DFT results

compound, symmetry, functional, c44 [GPa], ν_VRH, longitudinal sound speed in the polycrystalline material [km/s], polycrystalline transverse sound velocity [km/s], θ_D^el [K], expt.
Cs3FO4S, "I4/mcm, no. 140", SevenNet-0 (machine-learned potential), 9.64, 0.317, 2.868, 1.485, 175.7, -
CdHg7S5Se3, "P3m1, no. 156", Stillinger-Weber (force field), 21.05, 0.328, 3.486, 1.763, 198.2, -
Mo3GeSi5, I4mm, SevenNet-l3i5 (machine-learned potential), 103.0, 0.310, 6.978, 3.660, 505.8, -
CrPt6Sn, "P4/mmm, no. 123", PET-OMat-S (machine-learned potential), 67.50, 0.356, 3.843, 1.819, 242.5, -
Co2CuZr3, "P4/mmm, no. 123", MACE-MPA-0 (machine-learned potential), 23.08, 0.394, 4.546, 1.902, 250.6, -
Fe5Ga7, I4mm, MACE-MPA-0 (machine-learned potential), 54.33, 0.303, 4.694, 2.494, 333.7, -
rock-salt lanthanum monosulfide, -, AM05, 23.93, 0.288, 5.051, 2.756, 313.6, "Debye temperature 276 K (NaCl type, calorimetric, from specific heat at helium temperatures)"
Hg4Se2Te3Zn, "I-4m2, no. 119", SG4, 20.73, 0.356, 2.958, 1.399, 149.3, -